gas-phase silylation Ni(dmap)2 + SiH2Cl2 → Ni(SiHCl2)(dmap) + Hdmap, Hdmap: 1-dimethylamino-2-propanol, dmap: 1-dimethylamino-2-propoxide by PBE0-D3(BJ)//ωB97X-D3(BJ) (remark: not checked against measurements; a ground state's spin is unsure) → molar reaction enthalpy ΔrH at T = 298 K 98.1 kJ mol⁻¹
gas-phase oxidative addition of HF to RhCl(CO)2 to form RhHClF(CO)2 by CCSD(T)//ωB97X-D3(BJ) (remark: the same calculation in ωB97M-V missed its lab check on transition metals' reaction enthalpies) → molar reaction enthalpy ΔrH at T = 298 K 34.4 kJ mol⁻¹
the gas-phase ligand exchange MoO(CH3)Cl3 + Al(CH3)3 → MoO(CH3)2Cl2 + Al(CH3)2Cl by r2SCAN-D4//ωB97X-D3(BJ) (remark: not checked against measurements) → molar reaction enthalpy ΔrH at T = 298 K -62.1 kJ mol⁻¹
protolytic elimination of HF from NbH2F3 + H2 to form NbH3F2 in the gas phase by PW6B95-D3(BJ)//ωB97X-D3(BJ) (remark: the same calculation in ωB97M-V missed its lab check on transition metals' reaction enthalpies) → molar reaction enthalpy ΔrH at T = 298 K 117.5 kJ mol⁻¹